Computed values

- gaseous W(O)Me, name: methyloxotungsten: B2GP-PLYP-D3(BJ)//ωB97X-D3(BJ) (remark: the doublet is spin-contaminated, so the true gap may differ much) electronic energy of the doublet relative to the quartet 0.17 eV